{"formula": "magnesium replacing aluminum at a Σ5 (310)[001] symmetrical tilt boundary in CsCl-structured RuAl", "case": "1.18 solute atoms per nm²", "xc": "r2SCAN meta-GGA", "min. Mg-Ru interatomic distance, d_min [Å]": 2.59, "min. Mg-Al interatomic distance, d_min [Å]": 2.59, "Bader charge of the Mg solute [e]": 1.59, "Δδ_n (normal expansion, relative to clean GB) [Å]": 0.02}